Compound, Symmetry, Method, Remark, Result
Zn4PbSe2Te3, R3m, PBEsol+D3(BJ), -, hole effective mass m_h* harmonically averaged over directions 0.281 mₑ
SbFeO3, Pm, LAK, not the ground state, hole effective mass m_h* harmonically averaged over directions 0.936 mₑ; highest spin moment of any atom 4.091 μB